formula  space group  functional  result
BaPt2  Fd-3m  r²SCAN  computed Eg (with SOC) 0.00 eV
La4Mn3TiO12  P-1  r²SCAN+U  La 5d electron count per atom (filled states) 1.1; mean energy of the filled lanthanum 5d states measured from the valence band edge -4.37 eV; La 4f electron count per atom (filled states) 0.2; mean energy of the filled lanthanum 4f states measured from the valence band edge -3.40 eV; Mn 3d electron count per atom (filled states) 5.0; mean energy of the filled manganese 3d states measured from the valence band edge -3.85 eV